Ca2AsH (P-3m1) / DFT-PBE / volume 25 Å³ per atom
Fe4Na3O8 (P1) / DFT-r2SCAN / volume 14 Å³ per atom